tetragonal ordered CdS0.25Se0.5Te0.25 in I-42m by DFT (PBEsol) => Debye temperature from elastic wave velocities 183.1 K
monoclinic SrY2Ni4Ga2 in C2/m by DFT (PBEsol) => Debye temperature from elastic wave velocities 294.8 K
monoclinic Hf8C2N3 in C2/m by DFT (PBEsol) => Debye temperature from elastic wave velocities 392.5 K
Ga5P2Sb3 in Imm2 by DFT (PBEsol) => Debye temperature from elastic wave velocities 305.5 K
monoclinic Pt3Cu4 in C2/m by DFT (PBEsol) => Debye temperature from elastic wave velocities 301.7 K
monoclinic La2CoSi2 in C2/m by PET-OMat-S (machine-learned potential) => Debye temperature from elastic wave velocities 274.2 K
Sc2C3N6 in C2/m by r2SCAN meta-GGA => Debye temperature from elastic wave velocities 671.9 K
rhombohedral ordered Mg0.25Cd0.75Te0.75Se0.25 in R3m by HSE06 hybrid DFT => Debye temperature from elastic wave velocities 176.7 K
monoclinic Sr6AsP2At3 in C2/m by BEEF-vdW => Debye temperature from elastic wave velocities 184.6 K
ScTaO4 in P21 by DFT (PBEsol) => Debye temperature from elastic wave velocities 550.1 K
monoclinic Cu2Pd8Pt in C2/m by EAM (force field) => Debye temperature from elastic wave velocities 286.7 K
monoclinic Ti3RhCo4Ir4 in P2/m by r2SCAN meta-GGA => Debye temperature from elastic wave velocities 404.0 K
orthorhombic B3AlNP3 in Amm2 by r2SCAN meta-GGA => Debye temperature from elastic wave velocities 984.1 K
orthorhombic WRu2Pt in Cmcm by MACE-MPA-0 (machine-learned potential) => Debye temperature from elastic wave velocities 420.8 K
monoclinic SrCF in C2/m by DFT (PBEsol) => Debye temperature from elastic wave velocities 249.7 K
Pd4CuSn in C2/m by DFT (PBEsol) => Debye temperature from elastic wave velocities 258.4 K
TiVS3 in P21/m by DFT (PBEsol) => Debye temperature from elastic wave velocities 507.4 K
orthorhombic ZrSeS in Imma by PET-OMAD-S (machine-learned potential) => Debye temperature from elastic wave velocities 261.9 K
monoclinic K2SnSeTe in P21/m by PET-OMAD-S (machine-learned potential) => Debye temperature from elastic wave velocities 161.5 K
orthorhombic Pt3Ag5 in Cmmm by HSE06 hybrid DFT => Debye temperature from elastic wave velocities 216.3 K
hexagonal PtAuAg2 in P-6m2 by DFT (PBEsol) => Debye temperature from elastic wave velocities 228.6 K
monoclinic AlGa2PAs2 in C2/m by SevenNet-l3i5 (machine-learned potential) => Debye temperature from elastic wave velocities 286.8 K
cubic Mg6SiCTe2 in Fm-3m by PET-OMAD-S (machine-learned potential) => Debye temperature from elastic wave velocities 337.8 K
monoclinic Si2S3O in C2 by MACE-MPA-0 (machine-learned potential) => Debye temperature from elastic wave velocities 376.6 K